{"compound": "MnSe2 (manganese diselenide)", "space_group": "Pa-3, cubic", "method": "HSE03", "largest on-site spin moment [μB]": 1.202, "experiment": "MnSe2 (cubic, Pa-3): ordered moment = 5 μB (for Mn, 4.2 K)"}
{"compound": "Na2FeO4", "space_group": "Cmcm", "system": "spins alternating (001) planes", "method": "DFT (PBE)", "largest on-site spin moment [μB]": 1.230, "E − EFM (reference started ferromagnetic) [meV per Fe atom]": -11.11}